crystal & system & theory & remark & O–C distance in the transition state, breaking bond [Å] & ν‡ (magnitude of the imaginary frequency, fixed slab) [cm⁻¹] & net charge on the adsorbate at the saddle point (Bader partitioning) [e] & ZPE correction to Ea,fwd [eV] \\
\hline
HCOOH(a) → CHOH(a) + O(a) on the Mo(110) surface with a preadsorbed chlorine density of 8.9 atoms/nm² & in-plane cell area 1.12 nm² & rev-vdW-DF2 & the layer rearranges into a higher form than its reference, and a lower one may exist & 1.69 & 196 & -0.87 & -0.02 \\